formula & space group & case & functional & remark & result \\
\hline
TaC & Fm-3m & free-standing 1.34 nm thick (100) film, 6 atomic layers & DFT (r2SCAN) & - & relaxed interlayer spacing (layers 1 and 2 from the top) 2.202 Å; relaxed interlayer spacing (layers 2 and 3 from the top) 2.224 Å; relaxed interlayer spacing (layers 3 and 4 from the top) 2.246 Å \\
CoSi & P213 & free-standing 1.1 nm thick (100) film, 20 atomic layers, both faces Co/Si-terminated and cut 0.87 Å above the next Co/Si layer, with 5.2 Cl atoms/nm² adsorbed in an ordered layer on the top face & DFT (r2SCAN) & magnetic here, unlike the bulk, perhaps spuriously & relaxed interlayer spacing (layers 1 and 2 from the top, negative as they have swapped) -0.109 Å; relaxed interlayer spacing (layers 2 and 3 from the top) 0.768 Å; relaxed interlayer spacing (layers 3 and 4 from the top) 0.212 Å \\